{"compound": "[MoO(HPO4)(H2O)4] (solvent: water)", "system": "distorted octahedral, singlet, ligand bound by 1 phosphoryl O, protonated at phosphoryl O; ligand, in any protonation state: phosphate", "method": "B3LYP-D4/C-PCM with no outer waters", "highest harmonic wavenumber [cm-1]": 3804}
{"compound": "[Au(HSO4)(H2O)] (solvent: water)", "system": "linear, singlet, ligand bound by 1 sulfuryl O, protonated at sulfuryl O; ligand, in any protonation state: sulfate", "method": "B3LYP-D4/C-PCM with no outer waters", "highest harmonic wavenumber [cm-1]": 3772}
{"compound": "[Au(C3H2O4)(OH)(H2O)] (solvent: water)", "system": "square planar, singlet, ligand bound by 2 carboxyl O; ligand, in any protonation state: malonate", "method": "B3LYP-D4/C-PCM with no outer waters", "highest harmonic wavenumber [cm-1]": 3751}
{"compound": "aqueous [Ga(C7H4O3)(H2O)4]⁺", "system": "octahedral, singlet, ligand bound by 1 carboxyl O and 1 phenolic O; ligand, in any protonation state: salicylate", "method": "B3LYP-D4/C-PCM with no outer waters", "highest harmonic wavenumber [cm-1]": 3800}
{"compound": "[TeO(C2H5NO2)(OH)2] (solvent: water)", "system": "seesaw, singlet, ligand bound by 1 carboxyl O, protonated at amine N; ligand, in any protonation state: glycinate", "method": "B3LYP-D4/C-PCM with no outer waters", "highest harmonic wavenumber [cm-1]": 3723}
{"compound": "[Te(C4H2O6)(OH)4]²⁻ dissolved in water", "system": "octahedral, singlet, ligand bound by 2 alcohol O; ligand, in any protonation state: L-tartrate", "method": "B3LYP-D4/C-PCM with no outer waters", "highest harmonic wavenumber [cm-1]": 3732}
{"compound": "Sn(C2H8NO)2(OH)2²⁺ (aq)", "system": "distorted seesaw, singlet, ligand bound by 2 alcohol OH, protonated at amine N ×2 and coordinated alcohol O ×2; ligand, in any protonation state: ethanolamine", "method": "B3LYP-D4/C-PCM with no outer waters", "highest harmonic wavenumber [cm-1]": 3797}
{"compound": "aqueous [Ce(O2)(H2O)7]²⁺", "system": "distorted tricapped trigonal prismatic, singlet, ligand bound by 2 O; ligand, in any protonation state: peroxide", "method": "B3LYP-D4/C-PCM with no outer waters", "highest harmonic wavenumber [cm-1]": 3835}
{"compound": "[VF4(OH)(H2O)]− in water", "system": "six-coordinate octahedral, total spin 1/2", "method": "B3LYP-D4/C-PCM with no outer waters", "highest harmonic wavenumber [cm-1]": 3830}
{"compound": "aqueous species Cu(NH2OH)3⁺", "system": "trigonal planar, singlet, ligand bound by 3 amine N, protonated at O on N ×3; ligand, in any protonation state: hydroxylamine", "method": "B3LYP-D4/C-PCM with no outer waters", "highest harmonic wavenumber [cm-1]": 3768}
{"compound": "[Fe(NO3)2(H2O)3] (solvent: water)", "system": "pentagonal bipyramidal, quintet, ligand bound by 4 O; ligand, in any protonation state: nitrate", "method": "B3LYP-D4/C-PCM with no outer waters", "highest harmonic wavenumber [cm-1]": 3831}
{"compound": "aqueous [Cd(H3SiO4)2(H2O)4]", "system": "octahedral, singlet, ligand bound by 2 O, protonated at O ×6; ligand, in any protonation state: silicate", "method": "B3LYP-D4/C-PCM with no outer waters", "highest harmonic wavenumber [cm-1]": 3829}